harmonic transition-state theory on r2SCAN+rVV10//rev-vdW-DF2 predicts that the reaction Co(tmeda)Cl* → CoCl* + tmeda* on Co(0001) (tmeda: tetramethylethylenediamine) (remark: the same calculation in rev-vdW-DF2 missed its lab check on barriers; a pose with a barely broken bond is lower; no saddle, and the path may rise further) has a log10(kf/s⁻¹) at 200 °C of 2.7, a log10(kf/s⁻¹) at 300 °C of 4.6 and a log10(kf/s⁻¹) at 400 °C of 5.9.